Simulation summary

We ran r2SCAN meta-GGA on RaBiCuS3 [P4/nmm] and found that its density is 6.64 g/cm³, its energy above competing phases is 63 meV/atom and its cohesive energy is 3.74 eV/atom.

When CsAg2As [P4/nmm] is calculated with r2SCAN meta-GGA, the density is 5.57 g/cm³, the energy above competing phases is 4 meV/atom and the cohesive energy is 2.64 eV/atom.

When CsAuI2Br [I4/mmm] is calculated with r²SCAN+rVV10, the density is 5.79 g/cm³, the energy above competing phases is -1 meV/atom and the cohesive energy is 2.69 eV/atom.

We ran r2SCAN meta-GGA on LiNdS2 [Cm] and found that its density is 3.91 g/cm³ and its energy above competing phases is 84 meV/atom.

When Si(SeO3)2 [P2_1] is calculated with r2SCAN meta-GGA, the density is 4.06 g/cm³, the energy above competing phases is 79 meV/atom and the cohesive energy is 4.37 eV/atom.

When Na2TiCl4 [Pbam] is calculated with r2SCAN meta-GGA, the density is 2.48 g/cm³, the energy above competing phases is 24 meV/atom and the cohesive energy is 3.67 eV/atom.

We ran r²SCAN+U+rVV10 on NiMn2Cl6 [P2/m] and found that its density is 3.33 g/cm³ and its energy above competing phases is 31 meV/atom.

When SrSn2As2 [P-3m1] is calculated with r2SCAN meta-GGA, the density is 5.27 g/cm³, the energy above competing phases is 38 meV/atom and the cohesive energy is 3.41 eV/atom.